Crystal; System; Theory; Remark; Transition level above valence band of amorphous In2O3 (+3/+2) [eV]
Si on In's site near the interface of amorphous HfO2 on amorphous In2O3; 3.1 Å into the amorphous In2O3 from interface 1; r2SCAN; "one site in one model; a metastable level in HSE06; the glass itself may hold the carrier; includes a wider rearrangement of the stack; the same calculation in HSE06 missed its lab check"; 1.08